Compound & Theory & Activation energy for migration [eV] \\
\hline
O hopping along Si⁴⁺-O-Si⁴⁺ in amorphous SiO2, model A (across 2: Si-O-Si 123°) & HSE06 (VASP, on relaxed structures) & 1.05 \\